DFT results

Within BLYP, fluorite TbO2 [Fm-3m] (4f electrons in the valence) is found to have a spin moment of Tb of 6.19 μB. Experimentally, it has an ordered moment of 6.25 μB (for Tb).

Within BEEF-vdW, hcp Tb [P63/mmc] (remark: 4f moments left out) is found to have a spin moment of Tb of 0.00 μB. In the lab, Tb (P63/mmc) shows an ordered moment of 9.5 μB (hcp, for Tb, neutron diffraction).